Calculated properties

Crystal; Symmetry; Theory; Result; experiment
Fe13Pt3; Amm2, no. 38; r²SCAN; "density 10.76 g/cm³; energy above competing phases 33 meV/atom; cohesive energy 4.99 eV/atom; states at Fermi level 0.53 per eV per atom"; -
anti-Ruddlesden-Popper Sr4P2O; I4/mmm; r2SCAN+rVV10; "density 3.90 g/cm³; energy above competing phases -32 meV/atom; cohesive energy 4.34 eV/atom"; -
Pd2PbBi; Cm, no. 8; r²SCAN; "density 12.34 g/cm³; energy above competing phases 15 meV/atom; cohesive energy 3.60 eV/atom; states at Fermi level 0.34 per eV per atom"; -
Li2MgSiO4; Pc, no. 7; r²SCAN; "density 2.64 g/cm³; energy above competing phases -23 meV/atom; cohesive energy 5.43 eV/atom"; -
Pd4SiAs; Pnma, no. 62; r²SCAN; "density 9.83 g/cm³; energy above competing phases -6 meV/atom; cohesive energy 4.55 eV/atom; states at Fermi level 0.36 per eV per atom"; -
Ni4GeB; C2/c, no. 15; r²SCAN; "density 8.57 g/cm³; energy above competing phases 45 meV/atom; cohesive energy 5.02 eV/atom; states at Fermi level 0.53 per eV per atom"; -
PdV2O6; P-1; r²SCAN; "density 4.90 g/cm³; energy above competing phases 18 meV/atom; cohesive energy 5.43 eV/atom"; -
double perovskite LiBa2ReO6; Fm-3m; r²SCAN; "density 6.99 g/cm³; energy above competing phases -89 meV/atom; cohesive energy 5.62 eV/atom"; -
Ba7VW8O32; P1; r²SCAN; "density 6.34 g/cm³; energy above competing phases 45 meV/atom; cohesive energy 6.39 eV/atom"; -
La2Ni4ZnSi3; P4mm; r²SCAN; "density 6.64 g/cm³; cohesive energy 4.84 eV/atom; states at Fermi level 0.718 per eV per atom"; -
LaIn2Bi; P4/mmm, no. 123; GGA-PBEsol; "density 8.72 g/cm³; energy above competing phases -7 meV/atom; states at Fermi level 0.52 per eV per atom"; -
CrZr2O6; P-1, no. 2; r2SCAN+U; "density 5.65 g/cm³; energy above competing phases 140 meV/atom"; -
MgZr4N; C2/c, no. 15; r²SCAN; "density 5.59 g/cm³; energy above competing phases 47 meV/atom; cohesive energy 5.52 eV/atom; states at Fermi level 0.51 per eV per atom"; -
CuAl2-type FeGe2; -; r²SCAN; "density 7.77 g/cm³; energy above competing phases 130 meV/atom; cohesive energy 4.05 eV/atom; states at Fermi level 0.15 per eV per atom"; density = 7.7 g/cm³ (tetragonal)
Sc2Rh3Au3; Pmmm, no. 47; r2SCAN+rVV10; "density 12.93 g/cm³; energy above competing phases 0 meV/atom; cohesive energy 5.37 eV/atom; states at Fermi level 0.85 per eV per atom"; -
Ag2HgSiTe2S2; C2, no. 5; r2SCAN+rVV10; "density 6.16 g/cm³; energy above competing phases 108 meV/atom; cohesive energy 3.13 eV/atom"; -